transition-state theory on rev-vdW-DF2//r2SCAN+rVV10 predicts that the etch step (*O)2SiF2 + HF(g) + H2O(g) → (*O)SiF3 + *OH + H2O(g) (HF breaking the Si-O back bond, with H2O as the proton's relay; once the site has reacted with 1 HF) on α-cristobalite SiO₂(101) with a surface NH₂ density of 4.9 nm⁻² (in-plane cell area of 1.63 nm²) (remark: r2SCAN+rVV10 missed its lab check on barriers; the surface is metastable, as it has a lower form) has a decadic logarithm of the barrier-crossing rate constant in s⁻¹ from the adsorbed state at 25 °C of -9.0, a decadic logarithm of the barrier-crossing rate constant in s⁻¹ from the adsorbed state at 250 °C of -0.5 and a decadic logarithm of the barrier-crossing rate constant in s⁻¹ from the adsorbed state at 600 °C of 4.0.

transition-state theory on r2SCAN+rVV10 predicts that the etch step (*N)2(*NH)SiCl + HF(g) + H2O(g) → (*N)2(*NH)SiF + HCl(g) + H2O(g) (HF replacing Cl, with H2O as the proton's relay) on β-Si3N4(0001) with 6.0 Cl and 6.0 NH per nm² (1.50 nm² cell) (remark: this method missed its lab check on barriers) has a decadic logarithm of the barrier-crossing rate constant in s⁻¹ from the adsorbed state at 25 °C of -11.9, a decadic logarithm of the barrier-crossing rate constant in s⁻¹ from the adsorbed state at 250 °C of -2.2 and a decadic logarithm of the barrier-crossing rate constant in s⁻¹ from the adsorbed state at 600 °C of 2.9.